* gas-phase ion-pair formation e⁻ + guan → (CH3)2NCNCH(CH3)2⁺ + NiPr⁻ + e⁻, parent molecule: the neutral radical of the N,N'-diisopropyl-2-dimethylamidoguanidinato ligand: PBE0-D3(BJ)//ωB97X-D3(BJ) (remark: not checked against measurements) thermochemical threshold energy at 0 K 8.43 eV
* gas-phase dissociative ionization e⁻ + GaMe(tBu) → GaMe + tBu⁺ + 2 e⁻: r2SCAN-D4//ωB97X-D3(BJ) (remark: not checked against measurements) thermochemical threshold energy at 0 K 7.70 eV
* reaction MoCp(CO)2(NO)* → Mo(CO)2(NO)* + (Cp)* on Mo(111): harmonic transition-state theory on rev-vdW-DF2 (remark: this method missed its lab check on barriers; it probably has a faster way to split) log10 of the forward rate constant in s⁻¹ (200 °C) 6.4, log10 of the forward rate constant in s⁻¹ (300 °C) 7.7, log10 of the forward rate constant in s⁻¹ (400 °C) 8.6, log10 of the backward rate constant in s⁻¹ (300 °C, per site at unit coverages) 5.0, log10 of the reaction probability per collision from the gas (300 °C) 0.0
* an adlayer of CH3 on Si-terminated hexagonal MoSi2(10-11), 1.07 nm² cell: rev-vdW-DF2 (remark: the surface itself rearranges; at best metastable in rev-vdW-DF2; may be far too high, as forms that rebuild the surface were set aside) work function (13.1 per nm²) 3.65 eV, mean Bader charge per adsorbate (13.1 per nm²) -0.68 e
* gaseous methyl isocyanide (CNMe), N atom (bonded to 2 C), gas phase, single molecule: PBEsol ΔSCF on r2SCAN+rVV10 geometries core-level N 1s binding energy (from the vacuum level, calibrated to one measured line) 406.75 eV, core-level N 1s binding-energy shift (relative to N bonded to 3 H in gaseous NH3) 1.23 eV
* initially clean Si(100)-p(2×2) with buckled dimers after adsorption of 1.7 F atoms per nm², reaction F(g) → F(surface), 1.18 nm² surface cell: HSE06//r2SCAN+rVV10 (remark: r2SCAN+rVV10 missed its lab check on metals) mean reaction energy (from zero up to this coverage) -5.54 eV
* methylated a-SiO₂ (SiOCH model, 2.8 Si-CH₃/nm², 1.4 OH/nm²) after the reaction O-H* + MoO₂Br₂ → O-MoO₂Br* + HBr, H2 adsorbed, 1.45 nm² surface unit cell, gas-phase pressure of 10 Pa: transition-state theory on rev-vdW-DF2//r2SCAN+rVV10 (remark: not checked against measurements; one patch of a glass that a learned potential made; the slab may have a lower form) log10 of the equilibrium fractional coverage by the intact molecule, ignoring reactions (250 °C) -7.4
* tetragonal SrTiO₃, fluorine replacing oxygen, charge +1, on the O site with 2 Ti at 1.96 Å and 4 Sr at 2.67 to 2.85 Å: r2SCAN meta-GGA Bader charge of O (one atom 5.5 Å from the defect's centre) -1.29 e